First-principles data

| compound | case | method | remark | μ_cell(after adsorption) − μ_cell(before adsorption), positive for the positive end outward [e Å] | vibrational zero-point term in the adsorption energy [eV] | harmonic adsorption entropy at 250 °C and 1 bar [J/(mol K)] |
|---|---|---|---|---|---|---|
| a-Al₂O₃ (7.2 OH/nm²) | C6H6 adsorbed, simulation cell cross-section 1.11 nm² | r2SCAN+rVV10 | includes a surface proton's move; one patch of a glass that a learned potential made; the slab has a lower form | 0.01 | 0.04 | -133 |
| wurtzite CoO(0001) with 5.7 bridging OH per nm² (a model of cobalt's native oxide) | tricarbonyl(2,3-dimethylbutadiene)ruthenium adsorbed, 1.40 nm² cell | r2SCAN+rVV10 | - | 0.07 | 0.01 | -189 |